First-principles data

r2SCAN+rVV10 predicts that ZrO2 in the polar orthorhombic Pca2_1 phase ((011) layer biaxially strained by -1%) has an average Bader charge of Zr of 2.69 e and an average Bader charge of O of -1.35 e.

r2SCAN+rVV10 predicts that HfO2 in the polar orthorhombic Pca2_1 structure with Zr replacing 25% of the cations, the dopants filling adjacent (001) cation planes of the polar phase in turn (variable-cell relaxation to zero stress, Hf24Zr8O64 supercell) has an average Bader charge of Zr of 2.69 e, an average Bader charge of Hf of 2.73 e and an average Bader charge of O of -1.36 e.

DFT-r2SCAN predicts that CZr (Fm-3m, cubic) has an average Bader charge of Zr of 2.00 e and an average Bader charge of C of -2.00 e.

r2SCAN+rVV10 gives non-polar orthorhombic (Pbcn) HfO2 with Zr on 75% of the cation sites, with the dopants filling adjacent cation planes in turn, normal to the polar phase's c axis (variable-cell relaxation to zero stress, Zr24Hf8O64 supercell) an average Bader charge of Zr of 2.70 e, an average Bader charge of Hf of 2.74 e and an average Bader charge of O of -1.36 e.

r2SCAN+rVV10 predicts that t-phase (P42/nmc) ZrO2 with an uncompensated O-vacancy concentration of 3.12% of O sites (epitaxially constrained to the polar phase's -2% biaxially strained (001) plane, in its own most stable orientation, Zr32O62 cell) has an average Bader charge of Zr of 2.62 e and an average Bader charge of O of -1.35 e.

r2SCAN+rVV10 predicts that N-substituted m-phase ZrO2 (P21/c) with an anion-site N fraction of 6.25% and a compensating O-vacancy fraction of 3.12% (variable-cell relaxation to zero stress, Zr32O58N4 supercell) has an average Bader charge of Zr of 2.65 e, an average Bader charge of O of -1.34 e and an average Bader charge of N of -1.71 e.

r2SCAN+rVV10 gives Zr-doped zinc-blende GaN (12.5% of cation sites) with 4.17% compensating cation vacancies (zero external stress, random alloy modelled by one Ga40Zr6N48 SQS) an average Bader charge of Zr of 2.33 e, an average Bader charge of Ga of 1.64 e and an average Bader charge of N of -1.66 e.

r2SCAN+rVV10 predicts that tetragonal (P42/nmc) ZrO2 with N on 1.56% of the anion sites and F on 1.56% of the anion sites (variable-cell relaxation to zero stress, Zr32O62NF supercell) has an average Bader charge of Zr of 2.69 e, an average Bader charge of O of -1.35 e, an average Bader charge of N of -1.69 e and an average Bader charge of F of -0.82 e.